Calculated properties

AlH2(acac) adsorbed on Al-terminated Ni2Al3(10-11) (acac: acetylacetonate) was studied in detailed balance with unit sticking on optB88-vdW//rev-vdW-DF2 (remark: the same calculation in rev-vdW-DF2 missed its lab check on binding energies; a bond is so stretched that an adsorbate may be little more than its pieces), where its log10 of the desorption rate constant in s⁻¹ (200 °C) equals -12.9, its log10 of the desorption rate constant in s⁻¹ (300 °C) equals -7.2 and its log10 of the desorption rate constant in s⁻¹ (400 °C) equals -3.2.